Calculated properties

We ran HSE06 on r2SCAN geometries on an O atom (bonded to 3 Ga; 3.11 Å from the defect) at an O vacancy (charge 0; the missing O was bonded to 3 Ga; nearest metals Ga at 1.4 Å, Ga at 1.7 Å, Ga at 2.8 Å, Ga at 3.1 Å and Ga at 3.3 Å) in amorphous ternary oxide containing indium and gallium in a mole ratio of 1 to 5 (remark: such values missed their lab check; a learned potential made the glass; includes a lasting rearrangement of the glass) and found that its quadrupole coupling C_Q of ¹⁷O is 5.77 MHz. We ran HSE06 on r2SCAN geometries on an O atom (bonded to 2 Ga and 1 Zn at 1.84 to 1.94 Å) in amorphous ternary oxide containing gallium and zinc in a mole ratio of 2 to 1 (defect-free quenched configuration #8) (remark: such values missed their lab check; a learned potential made the glass) and found that its quadrupole coupling C_Q of ¹⁷O is 4.56 MHz. When an O atom (bonded to 1 Ga and 3 Zn; 2.90 Å from the defect) at interstitial H (charge -1; as a hydroxyl; nearest metals Ga at 2.4 Å, Zn at 2.5 Å, Zn at 2.5 Å, Ga at 2.8 Å and Ga at 3.0 Å) in amorphous Ga-Zn oxide (Ga:Zn = 1:1) is calculated with HSE06 on r2SCAN geometries (remark: such values missed their lab check; a learned potential made the glass; metals trap two of the electrons; the sign means little, as η is near 1), the quadrupole coupling C_Q of ¹⁷O is -2.33 MHz. We ran LAK on r2SCAN geometries on an O atom (bonded to 2 Ga and 1 Zn; to 1 In, 2 Ga and 1 Zn without the defect; 2.82 Å from the defect) at an O vacancy holding one H (charge +1; as H on metal; the missing O was bonded to 1 In and 2 Ga; nearest metals Ga at 1.8 Å, Ga at 2.2 Å, In at 3.3 Å, In at 3.4 Å and Ga at 3.5 Å) in amorphous In-Ga-Zn oxide (In:Ga:Zn = 1:2:1) (remark: such values missed their lab check; a learned potential made the glass) and found that its quadrupole coupling C_Q of ¹⁷O is 3.33 MHz. We ran LAK on r2SCAN geometries on an O atom (bonded to 1 Ga and 3 Zn; 3.92 Å from the defect) at an O vacancy holding two H (charge 0; as two H on metals; the missing O was bonded to 2 Ga and 1 Zn; nearest metals Zn at 1.7 Å, Ga at 2.3 Å, Ga at 2.3 Å, Zn at 3.4 Å and Ga at 3.4 Å) in amorphous Ga-Zn oxide (Ga:Zn = 1:2) (remark: such values missed their lab check; a learned potential made the glass) and found that its quadrupole coupling C_Q of ¹⁷O is -2.20 MHz. We ran r2SCAN on an O atom (bonded to 4 In at 2.20 to 2.33 Å) in amorphous ternary oxide containing indium and zinc in a mole ratio of 2 to 1 (defect-free quenched configuration #6) (remark: such values missed their lab check; a learned potential made the glass) and found that its quadrupole coupling C_Q of ¹⁷O is 1.74 MHz and its field-gradient asymmetry η is 0.34. We ran LAK on r2SCAN geometries on an O atom (bonded to 4 In; 3.41 Å from the defect) (the lower in coupling of 2 such) at an O vacancy (charge +2; the missing O was bonded to 2 In and 1 Zn; nearest metals Zn at 2.2 Å, In at 2.3 Å, In at 2.9 Å, Ga at 3.0 Å and In at 3.6 Å) in amorphous indium gallium zinc oxide with an atomic ratio of In:Ga:Zn = 10:1:1 (remark: such values missed their lab check; a learned potential made the glass) and found that its quadrupole coupling C_Q of ¹⁷O is 0.90 MHz. When an O atom (bonded to 3 Ga at 1.79 to 1.95 Å) in glassy Ga₂O₃ (defect-free quenched configuration #8) is calculated with r2SCAN (remark: such values missed their lab check; a learned potential made the glass), the quadrupole coupling C_Q of ¹⁷O is 5.07 MHz and the field-gradient asymmetry η is 0.30. When an O atom (bonded to 3 In and 1 Zn at 2.09 to 2.19 Å) in amorphous ternary oxide containing indium and zinc in a mole ratio of 1 to 1 (defect-free quenched configuration #6) is calculated with r2SCAN (remark: such values missed their lab check; a learned potential made the glass), the quadrupole coupling C_Q of ¹⁷O is 1.31 MHz and the field-gradient asymmetry η is 0.06. We ran HSE06 on r2SCAN geometries on an O atom (bonded to 3 In and 1 Zn; to 3 In without the defect; 3.28 Å from the defect) at interstitial H (charge -1; as a hydroxyl; nearest metals Ga at 2.5 Å, In at 2.7 Å, Ga at 2.7 Å, In at 2.9 Å and Ga at 3.1 Å) in amorphous In-Ga-Zn oxide (In:Ga:Zn = 3:1:1) (remark: such values missed their lab check; a learned potential made the glass; it may ionize in a larger cell; metals trap two of the electrons, and in HSE06 such forms are almost never as stable as charge +1; includes a lasting rearrangement of the glass) and found that its quadrupole coupling C_Q of ¹⁷O is 4.31 MHz. When an O atom (bonded to 1 Ga and 2 Zn at 1.81 to 2.00 Å) in amorphous ternary oxide containing gallium and zinc in a mole ratio of 1 to 5 (defect-free quenched configuration #5) is calculated with r2SCAN (remark: such values missed their lab check; a learned potential made the glass; the sign means little, as η is near 1), the quadrupole coupling C_Q of ¹⁷O is -3.88 MHz and the field-gradient asymmetry η is 0.98. When an O atom (bonded to 3 In; to 4 In without the defect; 2.00 Å from the defect) at an O vacancy with one H 3.2 Å away (charge -1; as H on metal; the missing O was bonded to 4 In; the metals nearest to the vacant site are In at 1.8 Å, In at 1.8 Å, In at 2.4 Å, In at 3.8 Å and In at 3.8 Å) in amorphous In-Ga oxide (In:Ga = 3:1) is calculated with r2SCAN (remark: such values missed their lab check; a learned potential made the glass; metals trap two of the electrons, and in HSE06 such forms are almost never as stable as charge +1), the quadrupole coupling C_Q of ¹⁷O is 5.85 MHz and the field-gradient asymmetry η is 0.34. We ran r2SCAN on an O atom (bonded to 3 In and 1 Zn at 1.98 to 2.18 Å) in amorphous ternary oxide containing indium and zinc in a mole ratio of 1 to 2 (defect-free quenched configuration #3) (remark: such values missed their lab check; a learned potential made the glass) and found that its quadrupole coupling C_Q of ¹⁷O is -1.85 MHz and its field-gradient asymmetry η is 0.57. We ran r2SCAN on an O atom (bonded to 2 In and 1 Ga at 1.81 to 2.20 Å) in amorphous In-Ga oxide (In:Ga = 2:1) (defect-free, quenched sample 5) (remark: such values missed their lab check; a learned potential made the glass) and found that its quadrupole coupling C_Q of ¹⁷O is 5.48 MHz and its field-gradient asymmetry η is 0.08. When an O atom (bonded to 1 In, 1 Ga and 2 Zn; 3.20 Å from the defect) at an O vacancy with one H 3.9 Å away (charge -1; as H on metal; the missing O was bonded to 1 In, 2 Ga and 1 Zn; the metals nearest to the vacant site are Zn at 1.5 Å, Ga at 1.8 Å, Ga at 2.1 Å, Zn at 2.6 Å and In at 3.6 Å) in amorphous indium gallium zinc oxide with an atomic ratio of In:Ga:Zn = 2:3:1 is calculated with HSE06 on r2SCAN geometries (remark: such values missed their lab check; a learned potential made the glass; metals trap two of the electrons, and in HSE06 such forms are almost never as stable as charge +1), the quadrupole coupling C_Q of ¹⁷O is 4.71 MHz. We ran r2SCAN on an O atom (bonded to 3 In; 3.91 Å from the defect) at an O vacancy holding one H (charge +1; as H on metal; the missing O was bonded to 3 In; nearest metals In at 2.1 Å, In at 2.3 Å, In at 2.4 Å, Zn at 3.1 Å and In at 3.8 Å) in amorphous ternary oxide containing indium and zinc in a mole ratio of 5 to 1 (remark: such values missed their lab check; a learned potential made the glass) and found that its quadrupole coupling C_Q of ¹⁷O is 3.46 MHz and its field-gradient asymmetry η is 0.56. We ran HSE06 on r2SCAN geometries on an O atom (bonded to 3 Ga; 3.15 Å from the defect) at an O vacancy (charge +2; the missing O was bonded to 3 Ga; nearest metals Ga at 2.1 Å, Ga at 2.6 Å, Ga at 2.7 Å, Ga at 2.9 Å and Ga at 3.8 Å) in amorphous ternary oxide containing gallium and zinc in a mole ratio of 5 to 1 (remark: such values missed their lab check; a learned potential made the glass; includes a lasting rearrangement of the glass) and found that its quadrupole coupling C_Q of ¹⁷O is 4.56 MHz. When an O atom (bonded to 2 In and 2 Ga; to 2 In and 1 Ga without the defect; 3.39 Å from the defect) at an O vacancy (charge +2; the missing O was bonded to 1 In and 2 Ga; nearest metals Ga at 1.8 Å, In at 1.9 Å, Ga at 2.9 Å, Ga at 3.2 Å and In at 3.7 Å) in amorphous ternary oxide containing indium and gallium in a mole ratio of 1 to 1 is calculated with HSE06 on r2SCAN geometries (remark: such values missed their lab check; a learned potential made the glass), the quadrupole coupling C_Q of ¹⁷O is 2.49 MHz. When an O atom (bonded to 3 Ga; 3.07 Å from the defect) at an O vacancy (charge 0; the missing O was bonded to 3 Ga; nearest metals Ga at 1.6 Å, Ga at 2.5 Å, Zn at 2.6 Å, Ga at 2.6 Å and Ga at 3.3 Å) in amorphous In-Ga-Zn oxide (In:Ga:Zn = 1:3:2) is calculated with r2SCAN (remark: such values missed their lab check; a learned potential made the glass), the quadrupole coupling C_Q of ¹⁷O is 5.54 MHz and the field-gradient asymmetry η is 0.49. We ran r2SCAN on an O atom (neighbours In at 2.14 Å (which has 6 O), In at 2.17 Å (5 O), In at 2.20 Å (6 O), Zn at 2.38 Å (5 O); 2.68 Å from the defect) at interstitial H (charge -1; as H on metal; nearest metals Zn at 1.7 Å, In at 1.9 Å, Zn at 2.6 Å, In at 3.2 Å and In at 3.3 Å) in amorphous In-Ga-Zn oxide (In:Ga:Zn = 5:1:3) (remark: such values missed their lab check; a learned potential made the glass; usually not the lowest form at this charge; includes a lasting rearrangement of the glass) and found that its quadrupole coupling C_Q of ¹⁷O is 3.86 MHz and its field-gradient asymmetry η is 0.52. We ran LAK on r2SCAN geometries on an O atom (bonded to 1 Ga and 2 Zn; 3.21 Å from the defect) (the lower in coupling of 2 such) at two interstitial H from a split H2 (charge 0; as one H on metal and a hydroxyl; the metals nearest to either H are Zn at 1.7 Å, Zn at 1.7 Å, Zn at 2.3 Å, Ga at 2.4 Å and Ga at 2.6 Å) in reduced-density amorphous InGaZnO₄ (ρ = 5.53 g cm⁻³) (remark: such values missed their lab check; a learned potential made the glass) and found that its quadrupole coupling C_Q of ¹⁷O is 3.23 MHz. We ran LAK on r2SCAN geometries on an O atom (bonded to 2 In, 1 Ga and 1 Zn; 3.18 Å from the defect) at an O vacancy with one H 6.8 Å away (charge +1; as H on metal; the missing O was bonded to 2 In, 1 Ga and 1 Zn; the metals nearest to the vacant site are Zn at 1.9 Å, In at 1.9 Å, Ga at 2.3 Å, In at 2.5 Å and In at 3.4 Å) in amorphous In-Ga-Zn oxide (In:Ga:Zn = 3:2:1) (remark: such values missed their lab check; a learned potential made the glass; includes a lasting rearrangement of the glass) and found that its quadrupole coupling C_Q of ¹⁷O is 2.57 MHz. We ran HSE06 on r2SCAN geometries on an O atom (bonded to 2 In and 2 Zn; 2.53 Å from the defect) at an O vacancy (charge +2; the missing O was bonded to 4 Zn; nearest metals Zn at 1.9 Å, Zn at 2.2 Å, Zn at 2.5 Å, Zn at 2.5 Å and Zn at 3.3 Å) in amorphous ternary oxide containing indium and zinc in a mole ratio of 1 to 5 (remark: such values missed their lab check; a learned potential made the glass; the sign means little, as η is near 1) and found that its quadrupole coupling C_Q of ¹⁷O is -1.80 MHz. When an O atom (bonded to 2 In and 1 Ga; 3.80 Å from the defect) at interstitial H (charge +1; as a hydroxyl; nearest metals Ga at 2.3 Å, Ga at 2.4 Å, Zn at 2.5 Å, Zn at 2.6 Å and Ga at 3.1 Å) in amorphous indium gallium zinc oxide with an atomic ratio of In:Ga:Zn = 1:4:1 is calculated with HSE06 on r2SCAN geometries (remark: such values missed their lab check; a learned potential made the glass), the quadrupole coupling C_Q of ¹⁷O is 5.76 MHz. We ran HSE06 on r2SCAN geometries on an O atom (bonded to 4 Zn; 3.00 Å from the defect) at an O vacancy holding one H (charge -1; as H on metal; the missing O was bonded to 1 Ga and 2 Zn; nearest metals Ga at 1.6 Å, Zn at 1.7 Å, Zn at 2.3 Å, Zn at 3.1 Å and Zn at 3.2 Å) in amorphous indium gallium zinc oxide with an atomic ratio of In:Ga:Zn = 1:1:4 (remark: such values missed their lab check; a learned potential made the glass; metals trap two of the electrons, and in HSE06 such forms are almost never as stable as charge +1) and found that its quadrupole coupling C_Q of ¹⁷O is -2.19 MHz. We ran r2SCAN on an O atom (neighbours In at 2.07 Å (which has 4 O), In at 2.16 Å (5 O), In at 2.20 Å (5 O), In at 2.30 Å (4 O); 2.46 Å from the defect) at an O vacancy holding two H (charge 0; as two H on metals; the missing O was bonded to 3 In; nearest metals In at 1.9 Å, In at 2.1 Å, In at 2.3 Å, In at 3.1 Å and Ga at 3.4 Å) in amorphous In-Ga-Zn oxide (In:Ga:Zn = 2:1:1) (remark: such values missed their lab check; a learned potential made the glass) and found that its quadrupole coupling C_Q of ¹⁷O is -1.72 MHz and its field-gradient asymmetry η is 0.82. When an O atom (bonded to 2 In and 1 Zn; 2.81 Å from the defect) at an O vacancy holding two H (charge 0; as two H on metals; the missing O was bonded to 1 Ga and 2 Zn; nearest metals Ga at 1.9 Å, Zn at 1.9 Å, Zn at 2.1 Å, Zn at 3.1 Å and Ga at 3.3 Å) in amorphous In-Ga-Zn oxide (In:Ga:Zn = 1:1:2) is calculated with HSE06 on r2SCAN geometries (remark: such values missed their lab check; a learned potential made the glass), the quadrupole coupling C_Q of ¹⁷O is 5.57 MHz. When an O atom (neighbours Zn at 1.91 Å (which has 4 O), In at 2.06 Å (5 O), In at 2.14 Å (4 O); 3.15 Å from the defect) at an O vacancy (charge 0; the missing O was bonded to 1 In and 3 Zn; nearest metals In at 1.4 Å, Zn at 1.9 Å, Zn at 2.0 Å, Zn at 2.2 Å and Zn at 3.2 Å) in amorphous indium gallium zinc oxide with an atomic ratio of In:Ga:Zn = 2:1:3 is calculated with r2SCAN (remark: such values missed their lab check; a learned potential made the glass), the quadrupole coupling C_Q of ¹⁷O is 4.87 MHz and the field-gradient asymmetry η is 0.39. We ran r2SCAN on an O atom (bonded to 4 In; 3.32 Å from the defect) at interstitial H (charge -1; as a hydroxyl; nearest metals In at 2.6 Å, In at 2.6 Å, In at 2.7 Å, Ga at 3.1 Å and In at 3.1 Å) in amorphous In-Ga-Zn oxide (In:Ga:Zn = 4:1:1) (remark: such values missed their lab check; a learned potential made the glass; metals trap two of the electrons, and in HSE06 such forms are almost never as stable as charge +1; includes a lasting rearrangement of the glass) and found that its quadrupole coupling C_Q of ¹⁷O is -1.98 MHz and its field-gradient asymmetry η is 0.83.